Calculated properties

| compound | symmetry | system | experiment | theory | result |
|---|---|---|---|---|---|
| S3Se5W4 | P3m1, no. 156 | ε_biax = +1% in the (0001) plane | - | r²SCAN+D3(BJ) | lattice constant a 3.280 Å; lattice constant c 25.55 Å; density 8.552 g/cm³; mean distance to the nearest neighbour 2.486 Å; shortest distance from S to its first shell of neighbours 2.423 Å; longest distance from S to its first shell of neighbours 2.432 Å |
| γ-Co2O4Si | - | - | a = 8.14 Å (spinel, high-pressure phase), density 5.17 g/cm³ (spinel) | DFT (PBE) | lattice constant a 8.164 Å; density 5.125 g/cm³; mean distance to the nearest neighbour 1.788 Å; shortest distance from Si to its first shell of neighbours 1.661 Å; longest distance from Si to its first shell of neighbours 1.661 Å |
| CsF6NiY | Imma, no. 74 | - | - | PBE+U | lattice constant a 7.689 Å; lattice constant b 8.104 Å; lattice constant c 10.88 Å |
| K2NbO6Ta | Pmm2, no. 25 | - | - | DFT (PBE) | lattice constant a 4.012 Å; lattice constant b 8.025 Å; lattice constant c 4.106 Å; density 5.627 g/cm³ |